First-principles data

| compound | symmetry | functional | remark | result |
|---|---|---|---|---|
| BeO | Pm-3n | r²SCAN | - | distance to the next valence band 0.00 eV |
| C10H10CoN4O4 | P21/c | r²SCAN+rVV10 | - | elastic constant (C44) 20.1 GPa; elastic constant (C55) 21.9 GPa; elastic constant (C66) 13.0 GPa; elastic constant (C15) 16.0 GPa; elastic constant (C25) 0.6 GPa; elastic constant (C35) 24.6 GPa |
| rhombohedral rubidium gold antimonide Rb5AuSb2 | R-3m | r²SCAN+rVV10 shifted to the HSE06 gap | - | refractive index at 589 nm (across c) 2.95; refractive index at 589 nm (along c) 4.60 |
| monoclinic Sr-In-Al compound Sr2In2Al | C2/m | r²SCAN | metallic, and in good metals electrons carry most of the heat | bulk over shear modulus 1.52; longitudinal sound speed 3.87 km/s; transverse sound speed 2.29 km/s; mean sound speed 2.53 km/s; Debye temperature 241 K; minimum lattice thermal conductivity 0.48 W/(m K) |
| rhombohedral potassium cerium uranium sulfide K3CeU3S8 | R-3m | r²SCAN+rVV10 | - | nearest neighbours (U–S) 2.78 Å; nearest neighbours (Ce–S) 2.84 Å; nearest neighbours (K–S) 3.20 Å |
| monoclinic Sc-Zr-Ru compound Sc2Zr3Ru2 | C2/m | r²SCAN | - | states at the Fermi level per eV per atom of its element (Sc 3d) 1.10; states at the Fermi level per eV per atom of its element (Zr 4d) 0.92; states at the Fermi level per eV per atom of its element (Ru 4d) 0.39 |
| cubic Sr4Al6PoO12 | I-43m | HSE | - | calculated band gap 3.25 eV |
| tetragonal Zr-Ni-Ag compound Zr8Ni3Ag | P4/mmm | r²SCAN | - | elastic constant (C11) 202 GPa; elastic constant (C12) 66.4 GPa; elastic constant (C13) 95.5 GPa; elastic constant (C33) 153 GPa; elastic constant (C44) 55.5 GPa; elastic constant (C66) 34.7 GPa |
| cubic Ni-Cu-Au-Zn compound NiCuAuZn | F-43m | r²SCAN | - | states at Fermi level with spin-orbit coupling 0.41 per eV per atom |
| Tl2RuBr2Cl4 | C2/m | r²SCAN+rVV10 | - | volume 26.6 Å³ per atom |
| cubic cesium sodium vanadium bromide Cs2NaVBr6 | Fm-3m | r²SCAN+U+rVV10 | - | magnetisation 0.073 T |
| tetragonal Ti-Ru-Rh compound Ti4RuRh3 | P4/mmm | r²SCAN | - | permittivity at 633 nm (ε1) 8.4; permittivity at 633 nm (ε2) 17 |